Computed values

[r²SCAN+rVV10] a-SiO₂ with OH:Si = 1:6 (Si₃₆O₇₅H₆ cell), reaction Si-O + HBr → Si-Br + H-O of one molecule with one Si-O bond, attack on Si bonded to 4 O, cleaving one typical 1.61 Å bond to O that bridges 2 Si at 170° (remark: the glass is a bond-switching model; the attacked bond doesn't fully break): ΔZPE of reaction (vs. free molecule + bare glass) = 0.15 eV
[LAK on r²SCAN geometries] amorphous indium gallium zinc oxide with an atomic ratio of In:Ga:Zn = 2:1:2, O atom (neighbours Zn at 1.98 Å (which has 4 O), In at 2.11 Å (6 O), In at 2.14 Å (3 O); 3.4 Å from the defect) at an O vacancy holding one H (charge 0; as H on metal; the missing O was bonded to 2 In and 1 Ga; nearest metals Ga at 1.6 Å, In at 1.7 Å, Ga at 3.3 Å, In at 3.4 Å and Zn at 3.5 Å) (remark: not checked against measurements; a learned potential made the glass; it may ionize in a larger cell; this form is never the stable one in HSE06): A_iso(¹⁷O) = -38.8 MHz, principal ¹⁷O hyperfine coupling constant of smallest magnitude = -26.8 MHz, intermediate-magnitude ¹⁷O A-tensor principal component = -27.2 MHz, principal ¹⁷O HFCC (largest in magnitude) = -62.3 MHz
[HSE06-D3(BJ) on r²SCAN+rVV10 geometries] bilayer of MoSiGeN4 (N-Ge-N-Mo-N-Si-N from the bottom) on MoSi2N4 sliding from AbBcBbA BcCaCcB to AbBcBbA CaAbAaC stacking, registry given bottom first, anions in caps, strained to a shared lattice constant a (remark: not checked against measurements): change in electrostatic potential difference across the slab (vacuum above minus vacuum below) = -220.7 mV, switchable 2D polarisation (half the magnitude of the change in vertical dipole per unit area) = 0.977 pC/m
[HSE06 on r²SCAN geometries] amorphous indium gallium zinc oxide with an atomic ratio of In:Ga:Zn = 1:2:1, Zn atom (bonded to 4 O; 1.98 Å from the defect) at an O vacancy (charge +2; the missing O was bonded to 1 In and 2 Zn; nearest metals Zn at 2.0 Å, In at 2.0 Å, Zn at 2.1 Å, Ga at 3.5 Å and In at 3.7 Å) (remark: such values missed their lab check; a learned potential made the glass; includes a lasting rearrangement of the glass; the sign means little, as η is near 1): nuclear quadrupole coupling constant C_Q of ⁶⁷Zn = 29.8 MHz
[r²SCAN ΔSCF on r²SCAN+rVV10 geometries] hydroxylated anatase TiO2(001), with 4.7 terminal OH per nm², Ti atom (in C2H8NOTi; bonded to O and N, and to 2 O of the surface) of the adsorbed product of the step (O)2Ti(NMe2)2* + H2O → (O)2Ti(NMe2)(OH)* + HNMe2 (earlier: Ti(NMe2)4 binds at O-H and loses NMe2 as HNMe2, then the grafted group loses NMe2 as HNMe2 to another O-H), coverage 0.78 per nm² (remark: its lab check passed, but had no case like this; the real surface's full reconstruction is left out; one NMe2 had taken a further hydrogen beforehand, which the equation doesn't show; its calibration, in a metal, may not carry over; the product may have lower forms; less sure, as electrons probably drifted into a level that the hole pulls down; less sure for a transition metal in a compound): E_B(Ti 2p3/2) (adsorbate-free surface E_vac = 0, calibrated to one experimental line) = 463.27 eV
[r²SCAN+rVV10 on rescaled r²SCAN geometries] Sc-Al compound ScAl (Pm3̄m), B interstitial (Bᵢ), in equilibrium with B₂H₆ and H₂ at 1 bar each, compound phases excluded (remark: not checked against measurements; beyond the dilute limit, so only a formal value): log10 of the boron solubility (atoms per host atom) at 400 °C = -0.9, log10 of the boron solubility (atoms per host atom) at 800 °C = 1.5
[HISS] near-interface oxygen vacancy in a-Al₂O₃/a-SiO₂, 0.9 Å into the amorphous SiO2 from interface 1, total charge 0, reaction: Si-Si + H2O → Si-OH + H-Si (remark: one path at one site in one model; an end point may not be fully relaxed; more than one step, with one saddle converged; not checked against measurements): forward reaction barrier = 2.15 eV
[rev-vdW-DF2] solid Zn(C8H14NO)2 (C8H14NO has SMILES CCCN=C(C)C=C(C)[O-]), molecular crystal, space group C2, 2 formula units per primitive cell (remark: this method missed its lab check on differences between like compounds; this functional's sublimation energies depend on the pseudopotentials): enthalpy of sublimation at 298 K = 141.2 kJ/mol
[r²SCAN+rVV10] H₂ adsorbed at the bare (001) face of monoclinic HfO₂, molecular adsorption, coverage 0.95 nm⁻² (remark: the surface is metastable, as it has a lower form): shortest interfacial H-Hf bond, adsorbate H to substrate Hf = 2.43 Å, largest-magnitude change in H-H bond length on adsorption (signed) = 0.020 Å
[r²SCAN with semicore states] Ga-Zn-O in the amorphous phase (Ga:Zn at. ratio 5:1), O atom (bonded to 3 Ga at 1.84 to 2.06 Å), quenched sample no. 3, free of defects (remark: such values missed their lab check; a learned potential made the glass): ¹⁷O NMR quadrupolar coupling parameter C_Q = 5.01 MHz
[r2SCAN] In-Ga-O in the amorphous phase (In:Ga at. ratio 3:1), In atom (bonded to 5 O; to 6 O without the defect; 3.80 Å from the defect) at interstitial H (charge -1; as a hydroxyl; nearest metals Ga at 2.3 Å, Ga at 2.4 Å, In at 2.8 Å, In at 3.0 Å and In at 3.1 Å) (remark: not checked against measurements; a learned potential made the glass; it may ionize in a larger cell; metals trap two of the electrons, and in HSE06 such forms are almost never as stable as charge +1; without the cell's charged background, about 0.2 eV higher per unit of positive charge; with the core hole its sign may differ): ΔE_B(In 1s, initial state) with respect to the pristine-film In average = 0.59 eV, initial-state In 1s core-level binding energy shift relative to the same atom in the defect-free structure = 0.04 eV
[r²SCAN molecular dynamics] bare Si₀.₅Ge₀.₅(100)-p(2×2) with asymmetric dimers, one impact of a neutral 35 eV Ar atom, normal incidence, impact line 0.80 Å from a top Ge atom and 1.81 Å from another Ge atom 1.5 Å below the top, slab at 0 K (remark: not checked against measurements; not converged with the k-mesh; one trajectory, not a mean): count of broken slab bonds among the remaining atoms after relaxation = 10, number of new bonds in the slab between the atoms that remain, after relaxing = 16